DFT results

## the first transition state in the aqueous cleavage of the Si-C bond of Si(OSiH3)3-CH3 (a cluster model of a low-k organosilicate) by NH2O⁻, 3 further explicit waters, etchant at 1 mol/L, associative path; at this point: Si-O forms
B3LYP-D4/C-PCM results
Si–C_LG distance (LG: leaving group): 1.851 Å
modulus of the imaginary frequency ω_i: 118 1/cm
r(Si–O, forming): 2.513 Å
forming bond–leaving group bond angle: 81 degrees

## amorphous Si3N4 with 4.3 NH2 and 4.3 NH per nm², C atom (in CO2; bonded to 2 O, and to N of the surface) of reacted CO2 (turned into CH2NO2 (with NH2 from the slab, on Si)), coverage 0.86 per nm²
r²SCAN on r²SCAN+rVV10 geometries results
remark: one small patch, and a learned potential made the glass; the surface is metastable, as it has a lower form; other products may be lower
net Bader charge of the carbon atom in the ground state: 2.17 e

## amorphous Ga2O3, Ga atom (bonded to 5 O at 1.90 to 2.11 Å), defect-free, quenched sample 4
r²SCAN results
remark: such values missed their lab check; a learned potential made the glass; the sign means little, as η is near 1
quadrupole interaction constant C_Q of the ⁷¹Ga nucleus: -19.3 MHz
EFG asymmetry parameter η: 1

## alpha-quartz SiO2, complex formed by a native oxygen interstitial and a native oxygen interstitial, lowest-energy structure taken separately for each charge
HSE06 results
remark: the supercell may bias an open shell's anisotropy; depends on the cell's size; not checked against measurements
CTL (0/-1) referenced to the valence band edge, cell volume changed hydrostatically by -1.5%: 4.223 eV
CTL (0/-1) referenced to the valence band edge, cell volume changed hydrostatically by +1.5%: 4.213 eV
CTL (0/-1) referenced to the valence band edge, -2% in-plane biaxial strain on (001): 4.220 eV
ε(0/-1) − E_VBM for the lowest-energy orientation under [100] uniaxial stress at -1% strain: 4.236 eV
ε(0/-1) − E_VBM for the lowest-energy orientation under [100] uniaxial stress at +1% strain: 4.198 eV

## hydroxylated monoclinic ZrO2(-111) with a bridging OH coverage of 4.5 per nm², in which 3.0 OH per nm² have been replaced by F, surface unit cell of 1.33 nm²
r²SCAN+rVV10 results
remark: from a provisional projection
mean F-Zr ICOHP for added F bonded to 1 Zr: -4.48 eV
average covalent bond order ICOBI between F and Zr for newly added F bonded to 1 Zr: 0.52

## gaseous C2Cl4⁻, doublet, anion of: tetrachloroethylene
ωB97X-D3(BJ) results
lowest Hirshfeld atomic spin density among the C atoms: 0.03
maximum Hirshfeld atomic spin population for C: 0.46

## bare amorphous InGaZnO4 substrate, C atom (bonded to 3 H and C) of intact adsorbed EtSH, adsorption density 0.86 nm⁻²
r²SCAN ΔSCF on r²SCAN+rVV10 geometries results
remark: not checked against measurements; one small patch, and a learned potential made the glass; at best metastable, as a reacted form is lower
shift in carbon 1s binding energy from that of C bonded to 3 H and C in ethyl mercaptan vapor: -0.36 eV
initial-state part of the C 1s shift (relative to C bonded to 3 H and C in gaseous EtSH): 0.70 eV
final-state (screening) part of the C 1s shift (relative to C bonded to 3 H and C in gaseous EtSH): -1.06 eV

## a-HfO2 with a surface OH coverage of 6.7 per nm², (cyclopentadienyl)tris(dimethylamido)hafnium adsorbed on a full inhibitor layer of methanesulfonic acid (bound by MeSO3H + OH* → CH3SO3* + H2O; 4.2 per nm²), less one molecule per cell,, at a gas pressure of 10 Pa, in a 1.19 nm² simulation cell
transition-state theory on rev-vdW-DF2//r²SCAN+rVV10 results
remark: not checked against measurements; one patch of a glass that a learned potential made; the reference layer relaxed to a lower form; with estimated vibrations
base-10 logarithm of the equilibrium fractional coverage of the intact adsorbate at 250 °C, without reactions: -9.0